Calculated properties

According to PBEsol, BaSrGa2Si2 (P4mm) (remark: without LO-TO splitting) has a highest Γ-point phonon frequency of 261 cm^-1. At the HSE06 level, Mg3BeSeTe3 (Pmm2, #25) (remark: without LO-TO splitting) shows a highest Γ-point phonon frequency of 440 cm^-1. At the LDA level, layered LiNbO2 (remark: without LO-TO splitting) shows a highest Γ-point phonon frequency of 721 cm^-1. At the r2SCAN level, Rb3K3Hg3Te2Se (Imm2) (at 1 GPa) (remark: without LO-TO splitting) shows a highest Γ-point phonon frequency of 122 cm^-1. At the r2SCAN level, TaPO5 (P4/nmm, #129) (remark: without LO-TO splitting) shows a highest Γ-point phonon frequency of 1184 cm^-1. According to LDA, C15 TiCo2 (Fd-3m, #227) (remark: without LO-TO splitting) has a highest Γ-point phonon frequency of 408 cm^-1. According to PBEsol, Rb2TlI3 (Immm, #71) (-0.75% biaxial strain in the (001) plane) (remark: without LO-TO splitting) has a highest Γ-point phonon frequency of 94 cm^-1. According to PBEsol, Ba4Au (Pm-3m) (remark: without LO-TO splitting) has a highest Γ-point phonon frequency of 104 cm^-1. According to SOGGA, CaMgZn2Al (I-4m2, #119) (+1.5% biaxial strain in the (001) plane, other dimensions held) (remark: without LO-TO splitting) has a highest Γ-point phonon frequency of 267 cm^-1. At the r2SCAN level, ordered Cd0.5Mg0.5Se0.25Te0.75 (P3m1, #156) (+4.5% shear strain between [1-100] and [11-20]) (remark: without LO-TO splitting) shows a highest Γ-point phonon frequency of 274 cm^-1. According to PBEsol, Ni2AuCd (P4/mmm, #123) (+0.5% uniaxial strain along [100]) (remark: without LO-TO splitting) has a highest Γ-point phonon frequency of 230 cm^-1. At the LDA level, ordered Mg0.25Cd0.5Hg0.25Te (P-42m, #111) (remark: without LO-TO splitting) shows a highest Γ-point phonon frequency of 255 cm^-1. According to HSE06, B2 MnPd (Pm-3m) (+2.4% biaxial strain in the (001) plane, other dimensions held) (remark: not the ground state; without LO-TO splitting) has a highest Γ-point phonon frequency of 177 cm^-1. According to PET-MAD-S 1.6 (machine-learned potential), SrMgZn3 (I-4m2, #119) (remark: without LO-TO splitting) has a highest Γ-point phonon frequency of 237 cm^-1. At the MACE-MPA-0 (machine-learned potential) level, ordered Ga0.75Al0.25As0.5Sb0.5 (R3m, #160) (+2% uniaxial strain along [1-100], other dimensions held) (remark: without LO-TO splitting) shows a highest Γ-point phonon frequency of 327 cm^-1. According to PBEsol, Mg2Cd2S3Se (P3m1) (remark: without LO-TO splitting) has a highest Γ-point phonon frequency of 360 cm^-1.